Calculated properties

DFT-PBE gives ordered Ga<sub>0.5</sub>In<sub>0.5</sub>Sb [#12] a mean density of states in a window of roughly ±0.2 eV centred on E<sub>F</sub> of 0.416 states/eV per atom and an average band velocity magnitude at E<sub>F</sub> of 9.556 10⁵ m/s.
vdW-DF gives Nb3W4Mo [Cmm2] (-1% biaxial strain in the (001) plane) a mean density of states in a window of roughly ±0.2 eV centred on E<sub>F</sub> of 0.643 states/eV per atom, a strain energy of 4.293 meV atom⁻¹ and an average in-plane stress (σ<sub>xx</sub> + σ<sub>yy</sub>)/2 (tensile > 0) of -3.915 GPa.
DFT (LDA) gives LiDyS<sub>2</sub> [#166] a mean density of states in a window of roughly ±0.2 eV centred on E<sub>F</sub> of 3.620 states/eV per atom, an average band velocity magnitude at E<sub>F</sub> of 0.175 10⁵ m/s, an electron spin polarization in an energy window around E<sub>F</sub> of -100 % and a largest local magnetic moment (spin contribution) of 4.810 Bohr magnetons.
DFT-PBEsol gives Fe5Co2Pd2Ni [Amm2] (+2% uniaxial strain along [100]) a mean density of states in a window of roughly ±0.2 eV centred on E<sub>F</sub> of 0.874 states/eV per atom, an electron spin polarization in an energy window around E<sub>F</sub> of -65.91 %, a largest local magnetic moment (spin contribution) of 2.802 Bohr magnetons, a strain energy of 2.434 meV atom⁻¹ and a σ<sub>uniaxial</sub> (tensile > 0) of 2.868 GPa.
rev-vdW-DF2 gives TaPtAs<sub>2</sub>Br<sub>2</sub> [#6] ([010] axis strained uniaxially by +0.5%) a mean density of states in a window of roughly ±0.2 eV centred on E<sub>F</sub> of 0.379 states/eV per atom.
DFT-PBEsol predicts that AlW<sub>3</sub> [#166] has a mean density of states in a window of roughly ±0.2 eV centred on E<sub>F</sub> of 0.651 states/eV per atom and an average band velocity magnitude at E<sub>F</sub> of 4.660 10⁵ m/s.
DFT-r2SCAN predicts that Zr2Cr2WRe [C2/m] has a mean density of states in a window of roughly ±0.2 eV centred on E<sub>F</sub> of 0.513 states/eV per atom.
DFT-PBEsol gives Cu2Al3 [P-3m1] a mean density of states in a window of roughly ±0.2 eV centred on E<sub>F</sub> of 0.255 states/eV per atom.